DFT results

According to LAK ΔSCF on r²SCAN geometries, an O atom (neighbours Ga at 1.82 Å (which has 4 O), Ga at 1.84 Å (4 O), Zn at 2.08 Å (4 O); 2.6 Å from the defect) at an O vacancy with one H 2.5 Å away (charge -1; as H on metal; the missing O was bonded to 1 Ga and 2 Zn; the metals nearest to the vacant site are Ga at 1.6 Å, Zn at 1.7 Å, Zn at 2.2 Å, Ga at 2.9 Å and Ga at 3.3 Å) in amorphous Ga-Zn oxide (Ga:Zn = 1:1) (remark: not checked against measurements; a learned potential made the glass; metals trap two of the electrons; without the cell's charged background, about 0.2 eV higher per unit of positive charge) has an O 1s binding energy relative to the average for oxygen in the defect-free film of -0.18 eV.
According to PBEsol ΔSCF on HSE06 geometries, an O atom (bonded to 1 H at 1.02 Å and 1 Si at 1.58 Å with an angle of 109°; bonded to the added H; 1.3 Å into the amorphous SiO2 from the interface at the C face (000-1) of 4H-SiC) at interstitial H (charge -1; 0.5 Å into the amorphous SiO2 from the interface at the C face (000-1) of 4H-SiC) in a stack of nitrided SiO2 on the 4H-SiC{0001} faces (remark: atoms' shifts narrowly missed their lab check; one small model of the interface; its carriers may lie in a trap of the stack's own; the H stays a proton, with its electrons on the stack's own atoms) has a ΔBE (O 1s, same atom, with defect minus without) of -2.02 eV, an O 1s initial-state shift referenced to the same atom without the defect of -2.32 eV and a final-state (screening) contribution to the O 1s binding energy shift relative to the same atom in the defect-free structure of 0.30 eV.
According to HSE06 ΔSCF on r²SCAN geometries, Hf on Ga's site next to a vacancy of Ga in beta-Ga2O3 (space group C2/m) (charge -2, on the Ga site with 4 O at 1.84 to 1.87 Å, atom: O with 3 Ga at 1.89 to 1.94 Å, 2.0 Å from the defect) (remark: such values missed their lab check) has an O 1s XPS chemical shift vs. the equivalent site in the defect-free crystal of -1.91 eV and an O 1s core-level binding energy shift relative to the average over O sites in the perfect crystal of -1.81 eV.
According to HSE06 ΔSCF on r²SCAN geometries, an O atom (of a hydroxyl; neighbours Zn at 2.09 Å (which has 4 O), In at 2.19 Å (6 O), In at 2.36 Å (6 O); H at 0.987 Å; 0.99 Å from the defect) at interstitial H (charge -1; as a hydroxyl; nearest metals Zn at 2.5 Å, Ga at 2.7 Å, In at 2.7 Å, Zn at 2.7 Å and In at 2.9 Å) in amorphous In-Ga-Zn-O (In:Ga:Zn = 3:1:1) (remark: a learned potential made the glass; it may ionize in a larger cell; metals trap two of the electrons, and in HSE06 such forms are almost never as stable as charge +1; without the cell's charged background, about 0.2 eV higher per unit of positive charge) has an O 1s binding energy relative to the average for oxygen in the defect-free film of 0.31 eV.
According to HSE06 ΔSCF on r²SCAN geometries, the O atom (of those within 4 Å) whose 1s level changes most at an O vacancy (charge +2) in amorphous InGaZnO4 (a-InGaZnO4) (remark: not checked against measurements; a learned potential made the glass; without the cell's charged background, about 0.2 eV higher per unit of positive charge; some sites include a lasting rearrangement of the glass) has an average O 1s binding energy shift of 71 sites with respect to the O average in the defect-free film of 0.38 eV, an O 1s core-level binding energy shift relative to the O average in the defect-free film (minimum over 71 sites) of -0.64 eV, an O 1s BE shift vs. the defect-free film's O mean (highest of 71 sites) of 1.31 eV and an O 1s XPS binding energy shift from the oxygen average of the defect-free film, mean of the 5 sites coordinated to 2 In and 1 Ga of 0.15 eV.
At the HSE06 ΔSCF level, an O atom (bonded to 3 Al at 1.74 to 2.01 Å; 4.7 Å from the defect's centre; 2.5 Å into the amorphous Al2O3 from the interface) at an O vacancy (charge 0; 0.1 Å into the amorphous Al2O3 from the interface) in a stack of a-HfO2/a-Al2O3 stack (remark: atoms' shifts narrowly missed their lab check; one small model of the interface; a lower structure may be missing) shows a ΔEB(O 1s) referenced to the average line position inside the a-Al2O3 layer without the defect of -0.49 eV.
According to HSE06 ΔSCF on r²SCAN geometries, an O atom (neighbours In at 2.09 Å (which has 5 O), In at 2.15 Å (6 O), In at 2.15 Å (6 O); 3.99 Å from the defect) at interstitial H (charge -1; as H on metal; nearest metals Ga at 1.6 Å, Ga at 2.9 Å, In at 2.9 Å, In at 3.0 Å and Ga at 3.2 Å) in a-InGaO (In:Ga = 3:1) (remark: not checked against measurements; a learned potential made the glass; usually not the lowest form at this charge; without the cell's charged background, about 0.2 eV higher per unit of positive charge) has an O 1s binding energy relative to the average for oxygen in the defect-free film of -0.51 eV.
At the HSE06 ΔSCF on r²SCAN+rVV10 geometries level, an O atom (in a molecule with no bond to the surface; bonded to 3 H; donating 3 H bonds to O) of intact adsorbed H2O on AlN(0001) with OH (θ = 3/4) and H2O (θ = 1/4) coadsorbed on separate top-layer Al atoms (adsorbed at a surface density of 1.00 × 10¹⁴ per cm²) (remark: not checked against measurements; the slab has an unscreened polarization field; the surface is metastable, as it has a lower form) shows a shift in O 1s core ionisation energy relative to oxygen attached to 2 H in H2O gas of -1.72 eV.
At the LAK ΔSCF on r²SCAN geometries level, an O atom (of a hydroxyl; neighbours Zn at 2.06 Å (which has 4 O), Zn at 2.07 Å (4 O), In at 2.18 Å (6 O); H at 0.979 Å; 0.98 Å from the defect) at interstitial H (charge +1; as a hydroxyl; nearest metals Zn at 2.3 Å, Zn at 2.5 Å, Zn at 2.5 Å, Zn at 2.5 Å and In at 2.6 Å) in a-InZnO (In:Zn = 1:3) (remark: a learned potential made the glass; without the cell's charged background, about 0.2 eV higher per unit of positive charge) shows an O 1s binding energy relative to the average for oxygen in the defect-free film of 2.12 eV.
According to r²SCAN ΔSCF, an O atom (bonded to 2 Al at 1.84 to 1.88 Å and 2 W at 2.14 to 2.23 Å; 2.8 Å from the defect's centre; 1.7 Å into the amorphous Al2O3 from the electrode's outer plane) at H on O's site (1.5 Å into the amorphous Al2O3 from the electrode's outer plane) in a stack of amorphous Al2O3 layer between (110)-oriented tungsten electrodes with an additional 6.2 oxygen atoms per square nanometre (remark: atoms' shifts narrowly missed their lab check; one small model of the interface; the stack has a lower, rebuilt form; includes a wider rearrangement of the stack; atoms move off their sites; the shift's zero is unsure by a few tenths of an eV) has an O 1s CLS vs. the mean BE 3–5.5 Å from the metal in defect-free a-Al2O3 of -0.61 eV.
At the r²SCAN ΔSCF level, an O atom (neighbours Ga at 1.88 Å (which has 3 O), Zn at 1.93 Å (4 O), In at 2.14 Å (6 O); 2.49 Å from the defect) at an O vacancy holding one H (charge -1; as H on metal; the missing O was bonded to 2 In and 2 Ga; nearest metals Ga at 1.6 Å, In at 2.1 Å, Ga at 2.2 Å, In at 2.8 Å and Zn at 3.4 Å) in amorphous In-Ga-Zn oxide (In:Ga:Zn = 3:2:1) (remark: not checked against measurements; a learned potential made the glass; it may ionize in a larger cell; metals trap two of the electrons, and in HSE06 such forms are almost never as stable as charge +1; without the cell's charged background, about 0.2 eV higher per unit of positive charge) shows an O 1s binding energy relative to the average for oxygen in the defect-free film of -0.57 eV.
At the r²SCAN ΔSCF on HSE06 geometries level, an O atom (bonded to 2 Si at 1.61 to 1.66 Å with an angle of 140°; 3.8 Å from the defect's centre; at the interface) at a Si dangling bond (backed by three Si, a centre of the Pb family) (charge 0; spin moment 1 μB; 1.6 Å into the Si from the interface) in a stack of structural model 2 of SiO2 on (111)-oriented Si (remark: atoms' shifts narrowly missed their lab check; one small model of the interface; the mean of any spin-split line) shows a ΔEB(O 1s) referenced to the average line position inside the a-SiO2 layer without the defect of -1.02 eV.
According to HSE06 ΔSCF on r²SCAN geometries, an O atom (neighbours Ga at 1.87 Å (which has 5 O), Zn at 1.88 Å (4 O), Zn at 1.90 Å (5 O); 3.7 Å from the defect) at an O vacancy holding one H (charge +1; as H on metal; the missing O was bonded to 1 In and 3 Zn; nearest metals Zn at 1.9 Å, Zn at 2.3 Å, Zn at 2.5 Å, In at 2.8 Å and Zn at 3.8 Å) in amorphous In-Ga-Zn-O (In:Ga:Zn = 2:1:2) (remark: not checked against measurements; a learned potential made the glass; without the cell's charged background, about 0.2 eV higher per unit of positive charge) has an O 1s binding energy relative to the average for oxygen in the defect-free film of -0.49 eV.
At the HSE06 ΔSCF level, an O atom (bonded to 3 Al at 1.73 to 1.86 Å; 2.7 Å from the defect's centre; 4.4 Å into the amorphous Al2O3 from the interface) at an O vacancy with added H (charge +3; 2.6 Å into the amorphous Al2O3 from the interface) in a stack of a-Al2O3/a-InGaZn4O7 stack (remark: atoms' shifts narrowly missed their lab check; one small model of the interface; includes a wider rearrangement of the stack; atoms move off their sites; the passivant doesn't stay bonded at the defect) shows a ΔBE (O 1s, same atom, with defect minus without) of 1.55 eV.
According to r²SCAN ΔSCF on r²SCAN+rVV10 geometries, a surface O atom (bonded to 5 La; 3.3 Å below the adsorbate-free surface's top heavy atom) beside reacted HCOOH (split into CHO2 (on La) and H (on O)) on hydroxylated (0001) surface of hexagonal La2O3 with 10.0 OH groups per nm² (adsorbed at a surface density of 0.83 × 10¹⁴ per cm²) (remark: its lab check passed, but had no case like this; one of several forms of this termination; the surface is metastable, as it has a lower form; the substrate's O line converged slowly; other products may be lower; a little less sure, as it converged slowly) has a ΔBE(O 1s) vs. the substrate peak of -0.27 eV and an O 1s final-state shift vs. the substrate line of -0.16 eV.
According to LAK ΔSCF on r²SCAN geometries, an O atom (bonded to 1 Si at 1.62 Å and 1 Ti at 1.88 Å with an angle of 95°; bonded to the added Ti; 4.0 Å into the amorphous SiO2 from the electrode's outer plane) at Ti on Si's site (2.1 Å into the amorphous SiO2 from the electrode's outer plane) in a stack of amorphous SiO2 between TiN(001) electrodes with 1.7 more O per nm² (remark: atoms' shifts narrowly missed their lab check; one small model of the interface; the shift's zero is unsure by a few tenths of an eV) has an O 1s CLS vs. the mean BE 3–5.5 Å from the metal in defect-free a-SiO2 of -2.27 eV.